Relaxed structures from a DFT study of Cu substituting for Al at the Σ5 (210)[001] symmetric tilt grain boundary in CsCl-type RuAl

They can include metastable forms and reference structures, such as a clean host or a free molecule. Learned potentials proposed many of the starting structures, and made any amorphous part.

A slab (Al101CuRu102, net moment 1.1 μB), relaxed in r2SCAN with the first 36 atoms held:
204
Lattice="8.9491 0 0 0 13.3405 0 0 0 34.93" pbc="T T F"
Al 1.495 3.651 14.6
Al 4.478 3.651 14.6
Al 7.461 3.651 14.6
Ru 0.003 8.196 14.879
Ru 2.986 8.196 14.879
Ru 5.969 8.196 14.879
Ru 0.003 1.522 14.97
Ru 2.986 1.522 14.97
Ru 5.969 1.522 14.97
Al 1.495 12.817 15.51
Al 4.478 12.817 15.51
Al 7.461 12.817 15.51
Ru 1.495 6.225 15.707
Ru 4.478 6.225 15.707
Ru 7.461 6.225 15.707
Ru 0.003 10.901 16.637
Ru 2.986 10.901 16.637
Ru 5.969 10.901 16.637
Al 1.495 8.833 16.731
Al 4.478 8.833 16.731
Al 7.461 8.833 16.731
Al 1.495 2.046 16.805
Al 4.478 2.046 16.805
Al 7.461 2.046 16.805
Ru 0.003 4.036 16.999
Ru 2.986 4.036 16.999
Ru 5.969 4.036 16.999
Al 1.495 5.83 18.106
Al 4.478 5.83 18.106
Al 7.461 5.83 18.106
Al 1.495 12.474 18.094
Al 4.478 12.474 18.094
Al 7.461 12.474 18.094
Ru 0.003 7.904 18.471
Ru 2.986 7.904 18.471
Ru 5.969 7.904 18.471
Al 1.495 0.699 6.54
Al 4.478 0.699 6.54
Al 7.461 0.699 6.54
Al 1.495 7.336 6.501
Al 4.478 7.336 6.501
Al 7.461 7.336 6.501
Ru 0.003 5.449 7.019
Ru 2.986 5.449 7.019
Ru 5.969 5.449 7.019
Ru 0.003 12.149 7.021
Ru 2.986 12.149 7.021
Ru 5.969 12.149 7.021
Al 1.495 3.527 7.738
Al 4.478 3.527 7.738
Al 7.461 3.527 7.738
Al 1.495 10.203 7.707
Al 4.478 10.203 7.707
Al 7.461 10.203 7.707
Ru 0.003 1.567 8.327
Ru 2.986 1.567 8.327
Ru 5.969 1.567 8.327
Ru 0.003 8.224 8.272
Ru 2.986 8.224 8.272
Ru 5.969 8.224 8.272
Al 1.495 6.177 9.002
Al 4.478 6.177 9.002
Al 7.461 6.177 9.002
Al 1.495 12.86 9.025
Al 4.478 12.86 9.025
Al 7.461 12.86 9.025
Ru 0.003 4.186 9.704
Ru 2.986 4.186 9.704
Ru 5.969 4.186 9.704
Ru 0.003 10.868 9.675
Ru 2.986 10.868 9.675
Ru 5.969 10.868 9.675
Al 1.495 8.877 10.322
Al 4.478 8.877 10.322
Al 7.461 8.877 10.322
Al 1.495 2.233 10.421
Al 4.478 2.233 10.421
Al 7.461 2.233 10.421
Ru 0.004 0.225 11
Ru 2.986 0.225 11
Ru 5.97 0.225 11
Ru 0.004 6.862 10.974
Ru 2.987 6.862 10.974
Ru 5.97 6.862 10.974
Al 1.495 4.877 11.65
Al 4.478 4.878 11.65
Al 7.461 4.878 11.65
Al 1.495 11.549 11.641
Al 4.478 11.549 11.641
Al 7.461 11.549 11.641
Ru 0.004 9.561 12.336
Ru 2.986 9.561 12.336
Ru 5.97 9.561 12.336
Ru 0.004 2.963 12.469
Ru 2.987 2.963 12.469
Ru 5.97 2.963 12.469
Al 1.495 7.555 12.891
Al 4.478 7.555 12.891
Al 7.461 7.555 12.891
Al 1.495 0.892 12.957
Al 4.478 0.892 12.957
Al 7.461 0.892 12.957
Ru 0.003 12.207 13.645
Ru 2.986 12.207 13.645
Ru 5.969 12.207 13.645
Ru 0.004 5.592 13.73
Ru 2.986 5.592 13.73
Ru 5.97 5.592 13.73
Al 1.495 10.282 14.361
Al 4.478 10.282 14.361
Al 7.461 10.282 14.361
Ru 0.003 1.187 18.534
Ru 2.986 1.187 18.534
Ru 5.969 1.188 18.534
Al 1.495 3.24 19.198
Al 4.478 3.241 19.198
Al 7.461 3.241 19.197
Al 1.495 9.862 19.255
Al 4.479 9.863 19.254
Al 7.46 9.863 19.254
Ru 0.004 5.19 19.944
Ru 2.986 5.19 19.944
Ru 5.97 5.19 19.945
Ru 0.004 11.814 19.917
Ru 2.987 11.814 19.917
Ru 5.97 11.814 19.916
Al 1.495 0.504 20.577
Al 4.48 0.503 20.577
Al 7.459 0.503 20.577
Al 1.495 7.21 20.564
Al 4.479 7.209 20.564
Al 7.46 7.209 20.564
Ru 0.002 2.506 21.189
Ru 2.987 2.506 21.189
Ru 5.97 2.506 21.189
Ru 0.001 9.168 21.229
Ru 2.989 9.168 21.229
Ru 5.97 9.166 21.23
Al 1.495 4.486 21.917
Al 4.478 4.487 21.916
Al 7.461 4.487 21.916
Al 1.495 11.145 21.94
Al 4.48 11.146 21.94
Al 7.459 11.146 21.94
Ru 0.003 6.516 22.578
Ru 2.988 6.516 22.578
Ru 5.969 6.515 22.579
Ru 0.001 13.15 22.564
Ru 2.989 13.15 22.564
Ru 5.969 13.148 22.569
Al 1.495 1.826 23.182
Al 4.48 1.826 23.184
Al 7.459 1.826 23.184
Al 1.495 8.499 23.219
Al 4.482 8.493 23.234
Al 7.457 8.493 23.233
Ru 0.003 3.817 23.889
Ru 2.987 3.817 23.889
Ru 5.969 3.82 23.889
Ru 2.991 10.457 23.931
Ru 5.97 10.456 23.938
Ru 8.948 10.457 23.931
Al 1.495 5.824 24.506
Al 4.479 5.827 24.514
Al 7.459 5.827 24.514
Al 1.495 12.469 24.552
Al 4.48 12.465 24.573
Al 7.46 12.465 24.573
Ru 0.003 1.119 25.173
Ru 2.988 1.119 25.173
Ru 5.97 1.121 25.178
Ru 0.01 7.793 25.362
Ru 2.981 7.793 25.363
Ru 5.971 7.785 25.399
Al 1.496 3.067 25.837
Al 4.484 3.076 25.841
Al 7.455 3.076 25.841
Al 1.496 9.876 25.896
Al 4.488 9.864 25.911
Al 7.452 9.865 25.911
Ru 0.006 5.117 26.483
Ru 2.983 5.118 26.484
Ru 5.97 5.133 26.497
Ru 0.026 11.88 26.639
Ru 2.967 11.879 26.638
Ru 5.97 11.905 26.671
Al 1.496 0.541 27.194
Al 4.464 0.547 27.177
Al 7.476 0.547 27.177
Ru 1.492 7.093 27.334
Ru 4.433 7.107 27.354
Ru 7.511 7.107 27.354
Ru 0.028 9.153 27.831
Ru 2.963 9.151 27.832
Ru 0.007 2.532 27.85
Ru 2.984 2.532 27.851
Ru 5.97 2.523 27.855
Ru 5.971 9.136 27.879
Al 1.495 4.467 28.374
Al 4.478 4.46 28.374
Al 7.462 4.46 28.374
Al 4.434 11.071 28.439
Al 7.506 11.072 28.439
Cu 1.496 11.15 28.563

A slab (Al101CuRu102, net moment 2.6 μB), relaxed in r2SCAN with the first 36 atoms held:
204
Lattice="8.9491 0 0 0 13.3405 0 0 0 34.93" pbc="T T F"
Al 1.495 3.651 14.6
Al 4.478 3.651 14.6
Al 7.461 3.651 14.6
Ru 0.003 8.196 14.879
Ru 2.986 8.196 14.879
Ru 5.969 8.196 14.879
Ru 0.003 1.522 14.97
Ru 2.986 1.522 14.97
Ru 5.969 1.522 14.97
Al 1.495 12.817 15.51
Al 4.478 12.817 15.51
Al 7.461 12.817 15.51
Ru 1.495 6.225 15.707
Ru 4.478 6.225 15.707
Ru 7.461 6.225 15.707
Ru 0.003 10.901 16.637
Ru 2.986 10.901 16.637
Ru 5.969 10.901 16.637
Al 1.495 8.833 16.731
Al 4.478 8.833 16.731
Al 7.461 8.833 16.731
Al 1.495 2.046 16.805
Al 4.478 2.046 16.805
Al 7.461 2.046 16.805
Ru 0.003 4.036 16.999
Ru 2.986 4.036 16.999
Ru 5.969 4.036 16.999
Al 1.495 5.83 18.106
Al 4.478 5.83 18.106
Al 7.461 5.83 18.106
Al 1.495 12.474 18.094
Al 4.478 12.474 18.094
Al 7.461 12.474 18.094
Ru 0.003 7.904 18.471
Ru 2.986 7.904 18.471
Ru 5.969 7.904 18.471
Cu 1.495 0.911 6.432
Al 4.427 0.717 6.527
Al 7.51 0.717 6.527
Al 1.495 7.335 6.504
Al 4.481 7.324 6.499
Al 7.458 7.323 6.499
Ru 0.009 5.442 7.02
Ru 2.981 5.442 7.02
Ru 5.969 5.432 7.021
Ru 5.969 12.185 7.003
Ru 0.086 12.198 7.073
Ru 2.903 12.197 7.073
Al 1.495 3.494 7.712
Al 4.466 3.511 7.74
Al 7.473 3.511 7.74
Al 1.495 10.176 7.731
Al 4.455 10.231 7.681
Al 7.484 10.232 7.68
Ru 5.969 1.565 8.32
Ru 2.992 8.215 8.273
Ru 5.97 8.243 8.252
Ru 8.947 8.216 8.273
Ru 0.008 1.545 8.354
Ru 2.981 1.545 8.355
Al 1.495 6.17 9.002
Al 4.482 6.177 8.998
Al 7.457 6.177 8.998
Al 4.493 12.859 9.03
Al 7.446 12.859 9.029
Al 1.494 12.887 9.067
Ru 0.006 4.176 9.698
Ru 2.983 4.176 9.698
Ru 5.969 4.186 9.697
Ru 0.005 10.872 9.669
Ru 2.985 10.873 9.669
Ru 5.97 10.863 9.655
Al 1.495 8.873 10.32
Al 4.479 8.879 10.315
Al 7.459 8.878 10.315
Al 1.495 2.231 10.438
Al 4.486 2.234 10.425
Al 7.453 2.234 10.424
Ru 2.995 0.227 11.011
Ru 5.97 0.225 11.007
Ru 8.944 0.227 11.011
Ru 0.003 6.859 10.973
Ru 2.987 6.859 10.973
Ru 5.97 6.863 10.97
Al 1.495 4.876 11.648
Al 4.479 4.876 11.645
Al 7.46 4.876 11.645
Al 1.495 11.547 11.645
Al 4.483 11.544 11.636
Al 7.457 11.544 11.636
Ru 0.003 9.56 12.33
Ru 2.987 9.56 12.33
Ru 5.97 9.559 12.331
Ru 0.002 2.964 12.47
Ru 2.988 2.964 12.47
Ru 5.97 2.965 12.469
Al 1.495 7.556 12.889
Al 4.478 7.557 12.889
Al 7.46 7.556 12.889
Al 1.495 0.893 12.962
Al 4.48 0.894 12.964
Al 7.458 0.894 12.964
Ru 0.002 12.206 13.643
Ru 2.987 12.206 13.643
Ru 5.969 12.206 13.643
Ru 0.003 5.593 13.728
Ru 2.987 5.593 13.728
Ru 5.969 5.593 13.728
Al 1.495 10.281 14.356
Al 4.479 10.282 14.358
Al 7.46 10.282 14.358
Ru 0.003 1.187 18.533
Ru 2.986 1.187 18.533
Ru 5.969 1.187 18.533
Al 1.495 3.24 19.197
Al 4.478 3.24 19.197
Al 7.461 3.24 19.197
Al 1.495 9.863 19.255
Al 4.478 9.864 19.253
Al 7.46 9.864 19.253
Ru 0.004 5.191 19.944
Ru 2.987 5.19 19.944
Ru 5.97 5.19 19.943
Ru 0.004 11.814 19.918
Ru 2.987 11.814 19.919
Ru 5.97 11.814 19.918
Al 1.495 0.504 20.577
Al 4.478 0.504 20.577
Al 7.461 0.504 20.577
Al 1.495 7.21 20.563
Al 4.479 7.21 20.562
Al 7.461 7.21 20.562
Ru 0.003 2.505 21.188
Ru 2.986 2.505 21.188
Ru 5.969 2.506 21.188
Ru 0.002 9.168 21.229
Ru 2.989 9.169 21.229
Ru 5.97 9.168 21.23
Al 1.495 4.488 21.914
Al 4.479 4.487 21.914
Al 7.46 4.487 21.914
Al 1.495 11.144 21.945
Al 4.479 11.145 21.946
Al 7.461 11.144 21.946
Ru 0.002 6.517 22.576
Ru 2.988 6.517 22.575
Ru 5.97 6.516 22.573
Ru 0.004 13.147 22.566
Ru 2.986 13.147 22.566
Ru 5.97 13.147 22.566
Al 1.495 1.827 23.182
Al 4.48 1.827 23.181
Al 7.459 1.827 23.181
Al 1.496 8.498 23.22
Al 4.483 8.495 23.232
Al 7.457 8.495 23.232
Ru 0.001 3.82 23.885
Ru 2.988 3.82 23.885
Ru 5.969 3.822 23.887
Ru 0.003 10.452 23.941
Ru 2.987 10.453 23.941
Ru 5.97 10.454 23.944
Al 1.496 5.826 24.502
Al 4.482 5.831 24.51
Al 7.457 5.831 24.51
Al 1.495 12.466 24.57
Al 4.479 12.463 24.568
Al 7.461 12.463 24.568
Ru 0.001 1.121 25.169
Ru 2.99 1.12 25.169
Ru 5.97 1.118 25.172
Ru 0.014 7.796 25.362
Ru 2.977 7.797 25.363
Ru 5.97 7.791 25.382
Al 1.496 3.06 25.827
Al 4.488 3.072 25.835
Al 7.451 3.072 25.834
Al 1.496 9.877 25.921
Al 4.478 9.862 25.924
Al 7.463 9.861 25.924
Ru 0.009 5.103 26.471
Ru 2.983 5.103 26.472
Ru 5.97 5.136 26.498
Ru 0.001 11.91 26.661
Ru 2.992 11.911 26.662
Ru 5.971 11.903 26.663
Al 1.496 0.567 27.178
Al 4.482 0.569 27.184
Al 7.459 0.569 27.184
Ru 1.496 7.078 27.326
Ru 4.419 7.084 27.335
Ru 7.521 7.084 27.335
Ru 0.004 2.545 27.848
Ru 2.987 2.545 27.848
Ru 5.971 2.547 27.858
Ru 0.022 9.133 27.889
Ru 2.971 9.133 27.889
Ru 5.971 9.09 27.877
Al 1.496 4.474 28.375
Al 4.473 4.477 28.381
Al 7.468 4.477 28.381
Al 4.485 11.037 28.425
Al 7.456 11.037 28.425
Al 1.496 11.072 28.432

A slab (Al101CuRu102, net moment 1.5 μB), relaxed in r2SCAN with the first 36 atoms held:
204
Lattice="8.9491 0 0 0 13.3405 0 0 0 34.93" pbc="T T F"
Al 1.495 3.651 14.6
Al 4.478 3.651 14.6
Al 7.461 3.651 14.6
Ru 0.003 8.196 14.879
Ru 2.986 8.196 14.879
Ru 5.969 8.196 14.879
Ru 0.003 1.522 14.97
Ru 2.986 1.522 14.97
Ru 5.969 1.522 14.97
Al 1.495 12.817 15.51
Al 4.478 12.817 15.51
Al 7.461 12.817 15.51
Ru 1.495 6.225 15.707
Ru 4.478 6.225 15.707
Ru 7.461 6.225 15.707
Ru 0.003 10.901 16.637
Ru 2.986 10.901 16.637
Ru 5.969 10.901 16.637
Al 1.495 8.833 16.731
Al 4.478 8.833 16.731
Al 7.461 8.833 16.731
Al 1.495 2.046 16.805
Al 4.478 2.046 16.805
Al 7.461 2.046 16.805
Ru 0.003 4.036 16.999
Ru 2.986 4.036 16.999
Ru 5.969 4.036 16.999
Al 1.495 5.83 18.106
Al 4.478 5.83 18.106
Al 7.461 5.83 18.106
Al 1.495 12.474 18.094
Al 4.478 12.474 18.094
Al 7.461 12.474 18.094
Ru 0.003 7.904 18.471
Ru 2.986 7.904 18.471
Ru 5.969 7.904 18.471
Al 1.494 0.7 6.539
Al 4.478 0.7 6.539
Al 7.461 0.7 6.539
Al 1.495 7.336 6.501
Al 4.478 7.336 6.501
Al 7.461 7.336 6.501
Ru 0.003 5.449 7.019
Ru 2.986 5.449 7.019
Ru 5.969 5.449 7.019
Ru 0.003 12.149 7.021
Ru 2.986 12.149 7.021
Ru 5.969 12.149 7.021
Al 1.495 3.527 7.738
Al 4.478 3.527 7.738
Al 7.461 3.527 7.738
Al 1.495 10.204 7.707
Al 4.478 10.204 7.707
Al 7.461 10.204 7.707
Ru 0.003 1.567 8.327
Ru 2.986 1.567 8.327
Ru 5.969 1.567 8.327
Ru 0.003 8.225 8.272
Ru 2.986 8.225 8.272
Ru 5.969 8.225 8.272
Al 1.495 6.178 9.002
Al 4.478 6.178 9.002
Al 7.461 6.178 9.002
Al 1.495 12.86 9.025
Al 4.478 12.86 9.025
Al 7.461 12.86 9.025
Ru 0.003 4.186 9.704
Ru 2.986 4.186 9.704
Ru 5.969 4.186 9.704
Ru 0.003 10.868 9.675
Ru 2.986 10.868 9.675
Ru 5.969 10.868 9.675
Al 1.495 8.878 10.322
Al 4.478 8.878 10.322
Al 7.461 8.878 10.322
Al 1.495 2.233 10.421
Al 4.478 2.233 10.421
Al 7.461 2.233 10.421
Ru 0.003 0.225 10.999
Ru 2.986 0.225 10.999
Ru 5.97 0.225 10.999
Ru 0.004 6.863 10.974
Ru 2.986 6.863 10.974
Ru 5.97 6.863 10.974
Al 1.495 11.549 11.64
Al 4.478 11.549 11.64
Al 7.461 11.549 11.641
Al 1.495 4.878 11.65
Al 4.478 4.878 11.65
Al 7.461 4.878 11.65
Ru 0.003 9.561 12.336
Ru 2.986 9.561 12.336
Ru 5.97 9.561 12.336
Ru 0.004 2.963 12.469
Ru 2.987 2.963 12.469
Ru 5.97 2.963 12.469
Al 1.495 7.555 12.891
Al 4.478 7.555 12.891
Al 7.461 7.555 12.891
Al 1.495 0.892 12.957
Al 4.478 0.892 12.957
Al 7.461 0.892 12.957
Ru 0.003 12.207 13.645
Ru 2.986 12.207 13.645
Ru 5.969 12.207 13.645
Ru 0.004 5.592 13.73
Ru 2.986 5.592 13.73
Ru 5.97 5.592 13.73
Al 1.495 10.282 14.361
Al 4.478 10.282 14.361
Al 7.461 10.282 14.361
Ru 0.003 1.187 18.533
Ru 2.986 1.186 18.533
Ru 5.969 1.186 18.532
Al 1.495 3.236 19.202
Al 4.478 3.235 19.202
Al 7.461 3.235 19.202
Al 1.495 9.86 19.26
Al 4.477 9.862 19.255
Al 7.461 9.862 19.255
Ru 0.003 5.187 19.942
Ru 2.986 5.187 19.942
Ru 5.969 5.187 19.941
Ru 0.004 11.813 19.919
Ru 2.986 11.813 19.919
Ru 5.97 11.812 19.916
Al 1.495 0.502 20.577
Al 4.478 0.503 20.575
Al 7.461 0.503 20.575
Al 1.495 7.205 20.564
Al 4.478 7.204 20.564
Al 7.461 7.204 20.564
Ru 0.003 2.5 21.197
Ru 2.987 2.5 21.197
Ru 5.969 2.5 21.195
Ru 0 9.162 21.231
Ru 2.99 9.162 21.231
Ru 5.969 9.162 21.23
Al 1.495 4.482 21.913
Al 4.481 4.482 21.91
Al 7.458 4.482 21.91
Al 1.495 11.138 21.942
Al 4.477 11.139 21.94
Al 7.462 11.139 21.94
Ru 0.002 6.506 22.577
Ru 2.988 6.506 22.577
Ru 5.969 6.507 22.575
Ru 0 13.147 22.565
Ru 2.989 13.147 22.565
Ru 5.969 13.141 22.558
Al 1.495 1.813 23.191
Al 4.479 1.81 23.198
Al 7.459 1.81 23.197
Al 1.495 8.49 23.216
Al 4.485 8.485 23.233
Al 7.453 8.485 23.233
Ru 2.994 3.807 23.881
Ru 5.969 3.813 23.886
Ru 8.944 3.807 23.881
Ru 2.991 10.443 23.937
Ru 8.947 10.443 23.937
Ru 5.969 10.45 23.937
Al 1.495 5.816 24.5
Al 4.485 5.822 24.512
Al 7.453 5.823 24.512
Al 1.495 12.455 24.544
Al 4.483 12.467 24.552
Al 7.455 12.467 24.552
Ru 0.024 1.106 25.212
Ru 2.966 1.106 25.213
Ru 5.97 1.11 25.187
Ru 0.014 7.786 25.359
Ru 2.976 7.787 25.359
Ru 5.969 7.776 25.387
Al 1.495 3.072 25.808
Al 4.494 3.068 25.835
Al 7.445 3.068 25.836
Al 4.489 9.844 25.916
Al 7.45 9.844 25.916
Al 1.495 9.865 25.905
Ru 0.003 5.1 26.471
Ru 2.987 5.1 26.471
Ru 5.969 5.133 26.514
Ru 3 11.892 26.61
Ru 8.94 11.892 26.609
Ru 5.97 11.905 26.66
Al 4.453 0.561 27.197
Al 7.488 0.561 27.197
Cu 1.495 0.486 27.272
Ru 1.495 7.081 27.331
Ru 4.399 7.083 27.342
Ru 7.54 7.084 27.341
Ru 0.05 2.555 27.821
Ru 2.941 2.555 27.821
Ru 5.97 2.518 27.862
Ru 0.034 9.147 27.877
Ru 2.958 9.147 27.877
Ru 5.97 9.085 27.88
Al 4.468 4.447 28.378
Al 7.472 4.448 28.378
Al 1.495 4.516 28.373
Al 4.478 11.036 28.406
Al 7.463 11.036 28.406
Al 1.495 11.136 28.401
